Simulation summary

At the r²SCAN+rVV10 level, a surface O atom (bonded to 2 Hf, and to Al of the adsorbate; 0.1 Å below the adsorbate-free surface's top heavy atom) beside intact adsorbed AlMe2(OiPr) on HfO2(001) (monoclinic, clean surface) (coverage 0.95 per nm²) (remark: the surface is metastable, as it has a lower form; at best metastable, as a reacted form is lower; a bond of the surface opens) shows a shortest O–Hf bond length of 2.03 angstrom, a distance from O to its farthest bonded Hf neighbor of 2.16 angstrom and an O(surface)-Al(adsorbate) bond distance of 1.79 angstrom.